ZrP2S6 (space group P4_2/m) / BLYP / computed widest gap near the Fermi level 1.614 eV / computed gap between filled and empty levels 1.614 eV
CrVO4-type AlPO4 / DFT-HSE06 / computed widest gap near the Fermi level 7.256 eV / computed gap between filled and empty levels 7.256 eV [expt.: AlPO4 (phase not stated): optical gap 8.1 eV]
BaCdOPo (space group P6_3mc), neutral Ba interstitial (Ba_i), supercell size: 32 atoms / DFT-HSE06 / computed widest gap near the Fermi level 1.200 eV / computed gap between filled and empty levels 0.000 eV
In3Al3P2Sb4 (space group P1) / DFT-HSE06 / computed widest gap near the Fermi level 0.591 eV / computed gap between filled and empty levels 0.591 eV